Relaxed structures from a DFT study of interstitial Fe in InAlP2 (P-4m2)

They can include metastable forms and reference structures, such as a clean host or a free molecule. Learned potentials proposed many of the starting structures, and made any amorphous part.

A periodic cell (Al24FeIn24P48, atomic moments summing to 2 μB), relaxed in r2SCAN with forces of up to 0.10 eV/Å left:
97
Lattice="0 8.0328 11.3876 8.0328 -12.0491 0 8.0328 12.0491 0" pbc="T T T"
In 4.013 -4.006 0.002
In 8.031 -4.005 0
In 4.012 -0.013 0.002
In 8.041 -0.007 0.015
In 8.028 8.044 0.001
In 8.02 12.041 0.017
P 8.044 -10.017 1.521
P 8.028 -6.02 1.539
P 12.037 -2.011 1.463
P 8.012 2.031 1.522
P 12.044 1.991 1.55
P 8.027 6.029 1.54
P 12.043 6.029 1.543
P 4.01 -2.007 1.565
P 8.046 -2.012 1.561
P 4.011 1.994 1.552
P 4.011 5.995 1.565
P 8.006 10.035 1.56
Al 6.019 -6.003 2.835
Al 10.023 -6.044 2.847
Al 6.029 -2.002 2.846
Al 1.999 2.007 2.845
Al 6.02 2.007 2.844
Al 10.002 2.061 2.825
Al 14.085 2.062 2.823
Al 6.029 6.006 2.848
Al 10.032 6.047 2.837
Al 10.021 10.047 2.846
Al 10.044 -2.044 2.881
Al 6.003 10.005 2.879
Fe 12.039 -0.525 3.215
P 10.029 -4.053 4.15
P 6.024 -4.008 4.14
P 1.987 0.003 4.145
P 6.037 0.004 4.145
P 9.975 0.064 4.094
P 14.123 0.061 4.087
P 2.006 4.006 4.144
P 6.021 4.006 4.144
P 14.059 4.049 4.131
P 10.035 4.05 4.132
P 6.027 7.998 4.149
P 10.035 8.043 4.142
In 8.024 -4.035 5.696
In 4.012 0.009 5.679
In 8.028 -0.016 5.731
In 4.013 4.022 5.698
In 8.03 4.011 5.688
In 12.047 4.019 5.671
In 16.063 4.011 5.688
In 4.012 8.035 5.681
In 8.032 8.016 5.696
In 12.046 8.035 5.688
In 8.03 12.034 5.733
In 12.053 -0.053 5.774
P 8.027 -6.04 7.248
P 4.011 2.009 7.24
P 8.028 2.011 7.247
P 12.045 2.011 7.222
P 4.011 6.027 7.247
P 8.027 6.01 7.246
P 12.045 6.021 7.234
P 12.044 10.047 7.233
P 8.027 14.061 7.248
P 8.036 -2.029 7.251
P 4.011 9.993 7.294
P 8.016 10.021 7.253
Al 6.019 -2.002 8.529
Al 6.014 2.015 8.538
Al 10.04 2.012 8.529
Al 2.004 6.022 8.543
Al 6.016 6.02 8.543
Al 10.037 6.022 8.533
Al 14.048 6.022 8.536
Al 10.033 10.049 8.528
Al 6.014 14.06 8.531
Al 10.038 14.066 8.538
Al 10.028 -2.023 8.565
Al 6.023 10.025 8.568
P 6.02 0.004 9.824
P 10.045 0.006 9.822
P 2.006 4.016 9.839
P 6.021 4.015 9.84
P 10.041 4.016 9.832
P 14.052 4.014 9.834
P 10.019 8.041 9.809
P 14.074 8.041 9.812
P 6.015 12.054 9.825
P 10.039 12.054 9.823
P 1.996 8.02 9.852
P 6.031 8.018 9.854
In 12.045 8.042 11.311
In 8.035 0.018 11.364
In 12.046 3.945 11.379
In 4.013 12.031 11.385
In 8.025 12.066 11.366
In 12.045 12.055 11.38

A periodic cell (Al24FeIn24P48, charge +1, atomic moments summing to 2.8 μB), relaxed in r2SCAN:
97
Lattice="0 8.0328 11.3876 8.0328 -12.0491 0 8.0328 12.0491 0" pbc="T T T"
In 7.974 -8.005 0.03
In 4.018 -4.021 0.001
In 12.049 -4.005 0.001
In 4.016 -0.011 0.005
In 8.078 4.046 0.03
In 4.006 4.01 0.107
P 8.039 -10.033 1.539
P 8.028 -2.003 1.546
P 8.022 2.015 1.538
P 12.046 2.012 1.546
P 12.048 6.017 1.547
P 8.035 10.048 1.545
P 8.031 -6.005 1.556
P 4.013 -2.014 1.552
P 12.047 -2.002 1.551
P 4.015 1.978 1.577
P 8.032 6.047 1.557
P 4.014 6.05 1.57
Al 6.018 -6.013 2.845
Al 6.021 -2.008 2.846
Al 10.034 -2.011 2.835
Al 10.033 2.015 2.83
Al 14.058 2.017 2.831
Al 10.042 6.037 2.843
Al 6.026 10.038 2.834
Al 10.038 10.041 2.849
Al 10.031 -6.023 2.858
Al 1.998 2.008 2.86
Al 6.03 2.009 2.86
Al 6.029 6.027 2.855
P 6.019 -4.013 4.144
P 10.035 -4.009 4.143
P 2.005 -0.001 4.146
P 6.026 -0.002 4.144
P 10.012 0.003 4.122
P 14.086 0.003 4.12
P 2.006 4.019 4.148
P 6.026 4.021 4.146
P 10.022 4.02 4.123
P 14.071 4.02 4.127
P 6.03 8.04 4.141
P 10.046 8.034 4.145
In 12.049 0.058 5.586
In 12.044 4.095 5.624
In 8.023 -4.026 5.692
In 4.016 0.002 5.694
In 8.025 0.001 5.699
In 4.016 4.02 5.695
In 8.032 4.016 5.699
In 4.017 8.008 5.666
In 8.041 8.021 5.689
In 12.049 8.042 5.698
In 8.038 12.049 5.699
In 8.031 16.068 5.698
P 8.032 -6.028 7.246
P 8.017 -2.014 7.234
P 4.013 2.011 7.241
P 8.03 2.004 7.247
P 12.046 2.062 7.202
P 4.015 6.035 7.246
P 8.032 6.021 7.244
P 12.046 6.026 7.247
P 8.048 10.031 7.232
P 12.049 10.044 7.247
P 8.034 14.054 7.245
P 4.014 10.069 7.252
Al 6.017 -2.019 8.543
Fe 12.065 0.02 8.524
Al 6.017 2.011 8.54
Al 10.032 2.033 8.528
Al 2.004 6.016 8.54
Al 6.024 6.013 8.537
Al 10.035 6.019 8.541
Al 14.056 6.019 8.539
Al 10.044 10.031 8.543
Al 6.028 14.089 8.52
Al 10.042 14.062 8.542
Al 9.983 -2.047 8.555
Al 6.083 9.992 8.554
P 6.018 -0.003 9.824
P 2.01 4.015 9.837
P 6.024 4.012 9.835
P 10.045 4.011 9.84
P 14.054 4.011 9.84
P 2.011 8.016 9.843
P 6.022 8.01 9.842
P 10.042 8.025 9.835
P 14.055 8.024 9.834
P 6.022 12.018 9.846
P 10.038 12.047 9.824
P 10.033 -0.017 9.856
In 8.029 4.026 11.384
In 8.037 8.034 11.385
In 12.049 8.037 11.386
In 16.06 8.037 11.385
In 12.044 12.049 11.382
In 8.036 16.076 11.384

A periodic cell (Al12FeIn12P24, charge +3, net moment 5 μB), relaxed in HSE06:
49
Lattice="-4.0164 -8.0328 -5.6938 4.0164 -8.0328 5.6938 -8.0328 4.0164 5.6938" pbc="T T T"
Al -6.11 -5.94 -2.851
Fe -4.017 -8.035 -2.848
P -5.995 -8.036 -1.572
P -2.03 -8.035 -1.569
P -2.037 -12.086 -1.545
P -6.019 -3.999 -1.531
P -2.024 -3.983 -1.542
In -8.023 -3.997 0.007
In -4.022 -4.017 0.008
In -4.014 -8.033 0.179
P -7.994 -6.005 1.537
P -8.005 -1.996 1.534
P -4.037 -2.006 1.53
P 0.004 -14.088 1.568
P -4.017 -10.088 1.569
P -0.017 -10.08 1.563
P -4.022 -5.983 1.58
P -0.017 -5.985 1.559
P 0.003 -1.984 1.565
Al -6.027 -10.04 2.848
Al -9.955 -6.108 2.843
Al -2.094 -2.097 2.844
Al -6.02 -2.015 2.849
Al -9.949 -1.927 2.841
Al -2.018 -10.037 2.867
Al -6.022 -6.034 2.879
Al -2.019 -6.033 2.868
P -5.974 -12.051 4.122
P -5.995 -8.052 4.148
P -2.004 -8.036 4.139
P 1.954 -8.035 4.107
P -6.053 -4.016 4.141
P -5.971 0.015 4.118
P -2.022 -4.038 4.16
In -8.023 -7.956 5.603
In -8.004 -0.078 5.596
In -3.992 -8.018 5.693
In -0.017 -8.036 5.688
In -4.038 -4.036 5.691
In -0.022 -4.021 5.692
In -7.948 -4.018 5.782
In -4.082 -0.014 5.774
P -4.012 -6.026 7.233
P -0.017 -6.029 7.216
P -4.002 -2.039 7.235
Al -6.006 -6.022 8.511
Al -2.009 -6.013 8.515
Al -6.013 -2.016 8.513
In -4.02 -4.016 11.197

A periodic cell (Al12FeIn12P24, charge +2, net moment 4 μB), relaxed in HSE06:
49
Lattice="-4.0164 -8.0328 -5.6938 4.0164 -8.0328 5.6938 -8.0328 4.0164 5.6938" pbc="T T T"
Fe -3.973 -7.998 -2.849
Al -6.044 -5.953 -2.827
P -1.999 -12.058 -1.54
P -5.995 -8.013 -1.532
P -1.957 -8.022 -1.531
P -5.978 -3.984 -1.526
P -1.981 -3.981 -1.537
In -3.996 -12.036 0.011
In -7.979 -3.992 0.019
In -3.977 -3.996 0.016
In -8.047 -8.032 0.082
In -3.978 -8.011 0.159
P 0.047 -14.03 1.545
P -3.994 -1.989 1.547
P -3.977 -10.059 1.579
P 0.025 -10.052 1.566
P -7.972 -5.995 1.558
P -3.982 -5.97 1.589
P 0.024 -5.974 1.566
P -7.969 -1.988 1.55
P 0.028 -2 1.55
Al -9.94 -1.936 2.844
Al -5.987 -10.027 2.861
Al -1.973 -10.018 2.876
Al -9.953 -6.059 2.86
Al -5.988 -6.014 2.885
Al -1.976 -6.007 2.88
Al -5.981 -2 2.861
Al -2.027 -2.049 2.852
P -5.939 -12.04 4.135
P 2.001 -8.021 4.122
P -5.944 0.023 4.137
P -5.962 -8.03 4.157
P -1.968 -8.015 4.155
P -6.004 -4 4.159
P -1.982 -4.009 4.169
In -7.993 -7.951 5.626
In -7.972 -0.039 5.628
In -3.961 -8.012 5.707
In 0.026 -8.018 5.704
In -3.99 -4.018 5.706
In -7.928 -3.996 5.777
P -3.972 -6.014 7.248
P 0.033 -6.01 7.234
P -3.972 -2.021 7.256
Al -5.974 -6.013 8.526
Al -1.964 -6.007 8.531
Al -5.984 -1.997 8.534
In -3.979 -4.004 11.237

A periodic cell (Al12FeIn12P24, charge +1, net moment 3 μB), relaxed in HSE06:
49
Lattice="-4.0164 -8.0328 -5.6938 4.0164 -8.0328 5.6938 -8.0328 4.0164 5.6938" pbc="T T T"
Fe -3.97 -8.055 -3.216
Al -6.027 -5.981 -2.836
P -2.012 -12.068 -1.567
P -5.963 -8.037 -1.561
P -2.012 -8.028 -1.562
P -2.001 -3.995 -1.559
P -6.007 -4.003 -1.529
In -4.002 -12.052 -0.004
In -8.003 -8.037 0.015
In -8.011 -4.007 0.011
In -3.992 -4.016 0.001
In -3.988 -8.032 0.081
P 0.009 -10.07 1.52
P -8.002 -6.02 1.539
P 0.008 -5.993 1.521
P -8.001 -1.997 1.539
P -3.995 -2.011 1.537
P 0.027 -13.951 1.556
P -3.985 -10.066 1.556
P -3.991 -6 1.561
P 0.004 -2.12 1.556
Al -6 -10.041 2.829
Al -9.992 -6.06 2.842
Al -6.001 -6.016 2.846
Al -9.984 -1.957 2.838
Al -5.995 -2.019 2.833
Al -1.979 -10.047 2.851
Al -1.983 -6.023 2.851
Al -2.025 -2.069 2.857
P -5.968 -12.052 4.115
P -5.971 -8.034 4.116
P -1.972 -8.035 4.134
P 1.99 -8.034 4.094
P -6.025 -4.015 4.142
P -5.948 -0.001 4.11
P -2.004 -4.038 4.168
In -8.004 -7.997 5.59
In -7.983 -0.037 5.587
In -3.976 -8.03 5.68
In 0.024 -8.035 5.693
In -8.003 -4.014 5.717
In -4.018 -4.03 5.694
P -3.992 -6.033 7.233
P 0.031 -6.026 7.227
P -3.991 -2.017 7.228
Al -6.007 -6.032 8.501
Al -1.976 -6.027 8.513
Al -6.012 -2.004 8.502
In -4.003 -4.008 11.236

A periodic cell (Al12FeIn12P24, net moment 2 μB), relaxed in HSE06:
49
Lattice="-4.0164 -8.0328 -5.6938 4.0164 -8.0328 5.6938 -8.0328 4.0164 5.6938" pbc="T T T"
Fe -3.536 -8.038 -3.237
Al -6.053 -5.987 -2.843
P -1.999 -12.019 -1.584
P -5.968 -8.035 -1.577
P -2.004 -4.041 -1.576
P -1.995 -8.029 -1.474
P -6.041 -4.004 -1.525
In -3.991 -12.045 -0.024
In -7.99 -8.035 -0.01
In -8.053 -4.009 0.021
In -4.001 -4.019 -0.022
In -3.997 -8.025 0.066
P -4.002 -10.06 1.548
P 0.006 -10.067 1.533
P -7.991 -6.03 1.536
P 0.013 -5.998 1.533
P -8.01 -1.996 1.542
P -4.02 -2.014 1.528
P -0.048 -13.983 1.561
P -4.002 -5.996 1.56
P -0.049 -2.094 1.563
Al -1.994 -10.051 2.846
Al -6.013 -10.045 2.821
Al -10.01 -5.993 2.795
Al -6.001 -6.022 2.847
Al -1.988 -6.023 2.844
Al -10.02 -2.034 2.804
Al -6.008 -2.007 2.832
Al -2.037 -2.049 2.845
P -5.976 -12.06 4.08
P -5.985 -8.042 4.123
P -1.982 -8.036 4.131
P 2.021 -8.034 4.12
P -6.002 -4.013 4.138
P -5.975 0.001 4.119
P -2.008 -4.032 4.158
In -8.011 -8.025 5.628
In -8.005 -0.012 5.623
In -3.984 -8.033 5.682
In 0.028 -8.037 5.683
In -7.97 -4.016 5.716
In -4.006 -4.026 5.702
P -4.022 -6.034 7.236
P 0.003 -6.023 7.213
P -4.011 -2.008 7.23
Al -6.025 -6.043 8.536
Al -1.997 -6.036 8.499
Al -6.016 -1.99 8.533
In -3.959 -4.025 11.287

A periodic cell (Al12FeIn12P24, charge -1, net moment 1 μB), relaxed in HSE06 with forces of up to 0.12 eV/Å left:
49
Lattice="-4.0164 -8.0328 -5.6938 4.0164 -8.0328 5.6938 -8.0328 4.0164 5.6938" pbc="T T T"
Fe -3.544 -8.038 -3.217
Al -6.041 -5.992 -2.844
P -1.997 -12.034 -1.58
P -5.96 -8.034 -1.579
P -2.007 -4.029 -1.569
P -1.996 -8.029 -1.505
P -6.034 -4.001 -1.529
In -3.99 -12.048 -0.023
In -7.995 -8.034 -0.024
In -8.043 -4.012 0.013
In -3.998 -4.013 -0.016
In -3.992 -8.02 0.059
P -3.997 -10.06 1.546
P 0.003 -10.069 1.526
P -7.998 -6.033 1.532
P 0.009 -5.997 1.53
P -8.019 -1.996 1.538
P -4.015 -2.011 1.537
P -0.039 -13.977 1.576
P -3.996 -5.993 1.563
P -0.038 -2.105 1.586
Al -1.99 -10.051 2.847
Al -6.007 -10.05 2.819
Al -10.014 -6.013 2.798
Al -6.005 -6.018 2.841
Al -1.984 -6.02 2.848
Al -10.028 -2.016 2.806
Al -6.016 -2.009 2.828
Al -2.024 -2.044 2.847
P -5.983 -12.059 4.092
P -5.986 -8.041 4.115
P -1.976 -8.037 4.132
P 2.027 -8.036 4.112
P -6.009 -4.012 4.136
P -5.986 0.001 4.115
P -2.008 -4.034 4.16
In -8.009 -8.033 5.628
In -8.008 -0.006 5.626
In -3.986 -8.032 5.676
In 0.039 -8.038 5.685
In -7.988 -4.015 5.709
In -4.01 -4.024 5.698
P -4.021 -6.033 7.235
P 0.007 -6.024 7.217
P -4.008 -2.006 7.229
Al -6.031 -6.044 8.529
Al -1.995 -6.032 8.501
Al -6.02 -1.992 8.526
In -3.974 -4.029 11.315

A periodic cell (Al12FeIn12P24, charge -2), relaxed in HSE06 with forces of up to 0.13 eV/Å left:
49
Lattice="-4.0164 -8.0328 -5.6938 4.0164 -8.0328 5.6938 -8.0328 4.0164 5.6938" pbc="T T T"
In -4.023 -8.032 -5.666
Fe -4.003 -7.993 -2.853
Al -5.971 -6.072 -2.858
Al -2.065 -6.091 -2.853
Al -2.07 -9.979 -2.845
P -2.028 -12.021 -1.567
P -6.052 -8.041 -1.579
P -2.017 -4.052 -1.569
P -6.03 -4.043 -1.561
P -1.955 -8.04 -1.548
In -4.01 -8.017 -0.059
In -7.984 -8.019 0.032
In -0.021 -8.027 0.049
In -8.027 -4.02 0.007
In -4.014 -4.018 -0.018
P 0 -14.032 1.534
P -4.016 -10.029 1.524
P -4.022 -6.026 1.535
P -4.007 -2.016 1.542
P 0.007 -10.073 1.553
P -8.054 -6.009 1.572
P 0.001 -5.987 1.559
P -8.044 -2.016 1.561
P -0.012 -2.032 1.551
Al -6.012 -10.052 2.847
Al -2.011 -10.067 2.838
Al -6.029 -6.013 2.84
Al -2.016 -6.011 2.844
Al -6.016 -2.012 2.838
Al -1.974 -1.97 2.836
Al 2.007 -10.068 2.859
Al 1.997 -6.014 2.869
P -6.011 -8.032 4.136
P -2.006 -8.041 4.13
P 2.009 -8.044 4.137
P -2.014 -4.003 4.14
P -5.985 -0.009 4.147
P -6.026 -12.058 4.155
P -6.037 -4.014 4.158
In -8.047 -8.059 5.662
In -4.009 -8.047 5.703
In 0.007 -8.039 5.697
In -4.011 -4.012 5.693
In -0.003 -4.02 5.69
In -8.031 0.031 5.658
P -4.009 -6.028 7.25
P 0.021 -6.028 7.237
P -4.02 -2.016 7.263
Al -1.981 -6.034 8.543

A periodic cell (Al12FeIn12P24, charge -2, net moment 2 μB), relaxed in HSE06 with forces of up to 0.13 eV/Å left:
49
Lattice="-4.0164 -8.0328 -5.6938 4.0164 -8.0328 5.6938 -8.0328 4.0164 5.6938" pbc="T T T"
Al -2.05 -10.001 -2.851
Fe -4.007 -7.976 -2.852
Al -2.049 -6.067 -2.854
Al -5.981 -6.059 -2.849
P -2.028 -12.029 -1.581
P -6.008 -4.04 -1.553
P -2.029 -4.041 -1.573
P -6.032 -8.041 -1.499
P -1.992 -8.042 -1.5
In -4 -12.061 0.009
In -0.022 -4.057 -0.032
In -8.022 -4.025 -0.005
In -4.006 -4.014 0.004
In -4.011 -8.03 0.077
P 0 -14.037 1.471
P -0.014 -2.005 1.495
P -4.007 -10.059 1.57
P 0 -10.047 1.556
P -8.048 -6.011 1.571
P -4.009 -6.006 1.576
P -0.004 -6.011 1.565
P -8.047 -2.028 1.56
P -4.003 -2.008 1.555
Al -6.022 -10.045 2.845
Al -6.033 -6.021 2.847
Al 2.004 -6.014 2.85
Al -6.026 -2.014 2.83
Al -1.983 -1.981 2.849
Al -2.001 -10.06 2.863
Al -2.005 -6.022 2.868
P -6.003 -12.064 4.115
P -6.018 -8.033 4.134
P -2.012 -8.043 4.15
P 1.987 -8.044 4.101
P -6.011 -4.013 4.141
P -1.979 -4.006 4.14
P -6.036 -0.01 4.128
In -8.051 -7.976 5.647
In -4.021 -8.052 5.709
In 0.011 -8.041 5.695
In -7.981 -4.008 5.723
In -3.99 -4.012 5.684
In -4.066 0.016 5.722
P -4.014 -6.022 7.238
P 0.026 -6.041 7.248
P -4.019 -2.012 7.248
Al -6.025 -6.048 8.535
Al -1.992 -6.039 8.523
In -4.022 -4.011 11.294

A periodic cell (Al12FeIn12P24, charge +3, net moment 5 μB), relaxed in DD-RSH-CAM:
49
Lattice="-4.0164 -8.0328 -5.6938 4.0164 -8.0328 5.6938 -8.0328 4.0164 5.6938" pbc="T T T"
Al -6.113 -5.937 -2.85
Fe -4.016 -8.034 -2.849
P -2.039 -12.088 -1.552
P -6.015 -8.036 -1.564
P -2.01 -8.034 -1.56
P -6.018 -3.998 -1.536
P -2.026 -3.982 -1.549
In -8.022 -3.996 0.006
In -4.022 -4.016 0.008
In -4.013 -8.033 0.192
P -7.993 -6.002 1.544
P -8.004 -1.995 1.539
P -4.039 -2.005 1.535
P 0.002 -14.068 1.558
P -4.017 -10.093 1.58
P -0.017 -10.08 1.57
P -4.022 -5.978 1.59
P -0.017 -5.985 1.566
P 0.002 -2.003 1.555
Al -6.027 -10.04 2.848
Al -9.953 -6.111 2.844
Al -2.097 -2.1 2.844
Al -9.947 -1.924 2.841
Al -2.016 -10.036 2.869
Al -6.023 -6.034 2.881
Al -2.017 -6.033 2.87
Al -6.021 -2.016 2.85
P -5.969 -12.051 4.112
P -5.991 -8.051 4.141
P -2.005 -8.036 4.134
P 1.949 -8.035 4.098
P -6.051 -4.016 4.135
P -5.97 0.015 4.11
P -2.023 -4.04 4.155
In -8.021 -7.944 5.596
In -8.004 -0.09 5.589
In -3.991 -8.017 5.693
In -0.019 -8.035 5.686
In -4.038 -4.037 5.69
In -0.022 -4.021 5.691
In -7.934 -4.018 5.791
In -4.096 -0.015 5.782
P -4.012 -6.026 7.239
P -0.019 -6.03 7.22
P -4.003 -2.043 7.243
Al -6.007 -6.022 8.509
Al -2.01 -6.014 8.514
Al -6.014 -2.016 8.513
In -4.02 -4.016 11.185

A periodic cell (Al12FeIn12P24, charge +2, net moment 4 μB), relaxed in DD-RSH-CAM:
49
Lattice="-4.0164 -8.0328 -5.6938 4.0164 -8.0328 5.6938 -8.0328 4.0164 5.6938" pbc="T T T"
Fe -3.974 -7.998 -2.849
Al -6.048 -5.95 -2.827
P -2 -12.059 -1.546
P -6.021 -8.013 -1.522
P -1.931 -8.02 -1.52
P -5.978 -3.983 -1.53
P -1.984 -3.981 -1.545
In -3.996 -12.035 0.011
In -7.979 -3.991 0.018
In -3.977 -3.996 0.017
In -8.063 -8.033 0.091
In -3.977 -8.012 0.166
P 0.044 -14.002 1.533
P 0.029 -2.026 1.538
P -3.977 -10.062 1.588
P 0.026 -10.051 1.576
P -7.972 -5.992 1.565
P -3.982 -5.967 1.598
P 0.024 -5.976 1.575
P -7.967 -1.987 1.554
P -3.995 -1.988 1.552
Al -9.938 -1.934 2.842
Al -5.987 -10.027 2.861
Al -1.972 -10.018 2.877
Al -9.951 -6.061 2.861
Al -5.988 -6.012 2.885
Al -1.976 -6.008 2.881
Al -2.03 -2.051 2.852
Al -5.981 -2.001 2.861
P -5.937 -12.04 4.127
P -5.958 -8.029 4.148
P -1.969 -8.014 4.149
P 1.999 -8.022 4.114
P -5.945 0.022 4.128
P -5.998 -4 4.153
P -1.982 -4.01 4.164
In -7.99 -7.935 5.617
In -7.973 -0.055 5.619
In -3.961 -8.011 5.707
In 0.025 -8.017 5.702
In -3.989 -4.019 5.707
In -7.911 -3.996 5.786
P 0.031 -6.01 7.238
P -3.972 -6.015 7.254
P -3.972 -2.025 7.265
Al -5.974 -6.013 8.526
Al -1.964 -6.007 8.531
Al -5.985 -1.998 8.535
In -3.979 -4.003 11.231

A periodic cell (Al12FeIn12P24, charge +1, net moment 3 μB), relaxed in DD-RSH-CAM with forces of up to 0.11 eV/Å left:
49
Lattice="-4.0164 -8.0328 -5.6938 4.0164 -8.0328 5.6938 -8.0328 4.0164 5.6938" pbc="T T T"
Fe -3.972 -8.053 -3.215
Al -6.034 -5.971 -2.833
P -2.013 -12.074 -1.568
P -5.981 -8.036 -1.566
P -1.993 -8.03 -1.568
P -2.003 -3.992 -1.563
P -6.009 -3.997 -1.529
In -4.003 -12.052 -0.002
In -8.012 -8.037 0.021
In -8.015 -4.005 0.012
In -3.992 -4.016 0.002
In -3.987 -8.032 0.073
P 0.008 -10.07 1.528
P -7.998 -6.019 1.546
P 0.007 -5.994 1.529
P -8.001 -1.996 1.545
P -3.996 -2.01 1.543
P 0.022 -13.929 1.56
P -3.985 -10.063 1.559
P -3.989 -6.003 1.564
P 0.007 -2.14 1.562
Al -5.998 -10.04 2.828
Al -9.986 -6.071 2.845
Al -5.997 -6.016 2.846
Al -9.983 -1.95 2.838
Al -5.995 -2.019 2.833
Al -1.98 -10.045 2.851
Al -1.984 -6.024 2.851
Al -2.028 -2.077 2.859
P -5.966 -12.051 4.104
P -5.966 -8.034 4.108
P -1.972 -8.035 4.129
P 1.988 -8.035 4.084
P -6.023 -4.015 4.136
P -5.946 -0.002 4.102
P -2.006 -4.042 4.166
In -8 -7.987 5.585
In -7.983 -0.047 5.582
In -3.975 -8.029 5.681
In 0.025 -8.036 5.691
In -7.994 -4.015 5.722
In -4.019 -4.031 5.697
P -3.993 -6.034 7.239
P 0.028 -6.027 7.232
P -3.991 -2.019 7.236
Al -6.007 -6.032 8.5
Al -1.977 -6.027 8.512
Al -6.012 -2.006 8.502
In -4.003 -4.008 11.231

A periodic cell (Al12FeIn12P24, net moment 2 μB), relaxed in DD-RSH-CAM with forces of up to 0.19 eV/Å left:
49
Lattice="-4.0164 -8.0328 -5.6938 4.0164 -8.0328 5.6938 -8.0328 4.0164 5.6938" pbc="T T T"
Fe -3.554 -8.039 -3.227
Al -6.061 -5.968 -2.856
P -2.001 -12.049 -1.581
P -5.946 -8.034 -1.603
P -2.009 -4.018 -1.571
P -1.951 -8.032 -1.459
P -6.044 -4.007 -1.522
In -3.995 -12.047 -0.016
In -7.977 -8.035 -0.018
In -8.062 -4.009 0.032
In -4.005 -4.017 -0.013
In -3.988 -8.025 0.081
P -0.054 -13.943 1.526
P -7.988 -6.038 1.547
P 0.014 -6 1.549
P -0.04 -2.13 1.526
P -4.017 -2.016 1.539
P -4.001 -10.063 1.56
P -0.003 -10.066 1.551
P -3.991 -5.993 1.57
P -8.016 -1.994 1.56
Al -6.01 -10.045 2.829
Al -9.991 -6.038 2.819
Al -5.993 -6.019 2.844
Al -1.987 -6.02 2.85
Al -2.034 -2.066 2.83
Al -10.01 -1.994 2.826
Al -6.006 -2.01 2.831
Al -2.001 -10.056 2.857
P -5.998 -12.056 4.1
P -5.982 -8.035 4.109
P -1.988 -8.036 4.124
P 1.975 -8.033 4.082
P -6 -4.013 4.134
P -5.963 0 4.108
P -2.002 -4.03 4.154
In -8.007 -7.971 5.602
In -7.997 -0.066 5.595
In -3.989 -8.034 5.687
In 0.009 -8.038 5.692
In -4.001 -4.024 5.699
In -7.933 -4.016 5.753
P -4.02 -6.032 7.244
P -0.009 -6.022 7.224
P -3.995 -2.005 7.233
Al -6.025 -6.044 8.523
Al -2.005 -6.03 8.51
Al -6.007 -1.992 8.516
In -4.024 -4.024 11.24

A periodic cell (Al12FeIn12P24, charge -1, net moment 1 μB), relaxed in DD-RSH-CAM:
49
Lattice="-4.0164 -8.0328 -5.6938 4.0164 -8.0328 5.6938 -8.0328 4.0164 5.6938" pbc="T T T"
Fe -3.567 -8.032 -3.205
Al -6.083 -5.958 -2.833
P -1.999 -12.019 -1.605
P -5.944 -8.036 -1.61
P -2.018 -4.04 -1.582
P -6.068 -3.987 -1.507
P -1.986 -8.024 -1.445
In -3.985 -12.043 -0.024
In -7.98 -8.03 -0.029
In -4.015 -4.019 -0.022
In -4.002 -8.012 0.095
In -8.094 -4 0.052
P -7.981 -6.041 1.539
P -0.08 -2.134 1.549
P -4.02 -2.02 1.54
P -0.101 -13.927 1.575
P -3.999 -10.056 1.551
P 0.005 -10.059 1.558
P -4 -5.986 1.583
P 0.017 -6.001 1.554
P -8.016 -1.986 1.561
Al -6.002 -10.053 2.815
Al -10.007 -6.002 2.765
Al -2.042 -2.073 2.844
Al -10.032 -2.017 2.786
Al -6.008 -2.008 2.83
Al -2.001 -10.053 2.861
Al -6.002 -6.022 2.853
Al -1.986 -6.022 2.856
P -5.953 -12.077 4.035
P -5.991 -8.05 4.112
P -1.958 -8.036 4.125
P 2.053 -8.033 4.102
P -6.008 -4.011 4.134
P -5.977 0.003 4.107
P -2.011 -4.045 4.169
In -7.926 -12.042 5.591
In -8.023 -7.988 5.617
In -8.015 -0.049 5.604
In 0.069 -8.052 5.678
In -3.978 -8.046 5.666
In -7.952 -4.015 5.743
In -4.009 -4.035 5.71
P -4.021 -6.055 7.235
P -0.003 -6.035 7.198
P -3.993 -1.999 7.224
Al -6.018 -6.045 8.538
Al -1.991 -6.043 8.478
Al -5.999 -1.989 8.524

A periodic cell (Al12FeIn12P24, charge -1, net moment 3 μB), relaxed in DD-RSH-CAM with forces of up to 0.14 eV/Å left:
49
Lattice="-4.0164 -8.0328 -5.6938 4.0164 -8.0328 5.6938 -8.0328 4.0164 5.6938" pbc="T T T"
Fe -3.56 -8.038 -3.208
Al -6.056 -5.955 -2.862
P -2 -12.042 -1.594
P -5.943 -8.034 -1.619
P -2.02 -4.021 -1.585
P -1.942 -8.029 -1.455
P -6.053 -4.011 -1.509
In -3.984 -12.052 -0.019
In -7.977 -8.034 -0.032
In -8.084 -4.017 0.037
In -4.003 -4.013 -0.012
In -3.986 -8.027 0.074
P -0.056 -13.934 1.52
P -7.983 -6.044 1.55
P -0.041 -2.141 1.525
P -4.02 -2.013 1.542
P -3.996 -10.07 1.562
P -0.002 -10.066 1.559
P -3.985 -5.991 1.569
P 0.023 -6 1.557
P -8.016 -1.996 1.559
Al -6.009 -10.039 2.826
Al -9.99 -6.026 2.811
Al -5.989 -6.025 2.844
Al -1.98 -6.011 2.848
Al -2.03 -2.078 2.82
Al -10.013 -2.005 2.821
Al -6.01 -2.003 2.832
Al -1.997 -10.066 2.862
P -6.008 -12.057 4.089
P -5.976 -8.036 4.115
P -1.989 -8.035 4.117
P 1.978 -8.032 4.098
P -5.996 -4.013 4.123
P -5.974 0 4.113
P -2.002 -4.027 4.161
In -8.012 -7.957 5.6
In -8.016 -0.079 5.594
In -3.977 -8.035 5.687
In -0.001 -8.036 5.691
In -4.008 -4.019 5.7
In -7.918 -4.015 5.758
P -4.026 -6.032 7.24
P -0.01 -6.021 7.231
P -3.993 -1.997 7.231
Al -6.026 -6.036 8.527
Al -2.013 -6.038 8.506
Al -6.001 -1.996 8.521
In -4.013 -4.029 11.261
